formula  space group  system  theory  calculated Eg (direct) [eV]
rhombohedral Cl1 Cs1 F6  R-3m  -  HSEsol  4.464
KNaZnSe2  C2/c  (001) surface, 5.4 Å film  hybrid DFT (HSE06)  2.865
orthorhombic Au1 Rb1 S2  Cmcm  (100) facet, film thickness 14.2 Å  DFT (r2SCAN)  1.072
SnGe4SSe4  R3m  (11-20) surface, 5.9 Å film  DFT-PBEsol  0.592